DFT results

hybrid DFT (HSE06) gives Os on Ga's site in InGaZnO4 (P2/m) (Ga and Zn ordered in rows, charge +2, spin 1/2, about Cs symmetry, nucleus: Zn with 4 O at 1.92 to 2.05 Å, 3.26 Å from the atom with the most spin, mean of 2 alike) (remark: the isotropic part lacks core polarization) an isotropic ⁶⁷Zn hyperfine coupling a of 6.33 MHz and an axial ⁶⁷Zn hyperfine coupling b (A∥ = a + 2b) of 0.39 MHz.